First-principles data

[phonons alone in PBEsol, with the spins held in order, at 300 K] Co1 Ni6 Zn1 [Fm-3m]: ρph(300 K) = 3.77 uOhm cm, electron MFP for e-ph scattering ℓe-ph(300 K) = 36.7 nm
[the Boltzmann equation for a metal (on r2SCAN's electron-phonon coupling, with PBEsol's spin-orbit correction)] P2 Te1 Y3 [P-3m1], spin-orbit: if heavy: ρph(300 K) = 18.79 uOhm cm, r2SCAN electron-phonon resistivity at 300 K in the lowest-resistivity direction, including any SOC correction = 13.94 uOhm cm, resistivity anisotropy ρ_max/ρ_min (r2SCAN, with any spin-orbit correction) = 4.44, electronic mean free path ℓ at T = 300 K from r²SCAN, with any spin–orbit coupling correction included = 16.3 nm, electron Drude lifetime τD at T = 300 K from r2SCAN, with spin–orbit correction if any = 22.7 fs, r2SCAN square-wire resistivity ρ (w = 8 nm, T = 300 K, any SOC correction included) = 37.3 uOhm cm
[the Boltzmann equation for a metal (on r2SCAN's electron-phonon coupling, with PBEsol's spin-orbit correction)] LaThSbTe [R3m], spin-orbit: if heavy: ρph(300 K) = 33.44 uOhm cm, r2SCAN electron-phonon resistivity at 300 K in the lowest-resistivity direction, including any SOC correction = 33.10 uOhm cm, resistivity anisotropy ρ_max/ρ_min (r2SCAN, with any spin-orbit correction) = 1.03, electronic mean free path ℓ at T = 300 K from r²SCAN, with any spin–orbit coupling correction included = 5.3 nm, electron Drude lifetime τD at T = 300 K from r2SCAN, with spin–orbit correction if any = 8.4 fs, r2SCAN square-wire resistivity ρ (w = 8 nm, T = 300 K, any SOC correction included) = 54.2 uOhm cm
[phonons alone in PBEsol, with the spins held in order, at 300 K] GdMnNi3Cu [R3m]: ρph(300 K) = 21.52 uOhm cm, electron MFP for e-ph scattering ℓe-ph(300 K) = 12.2 nm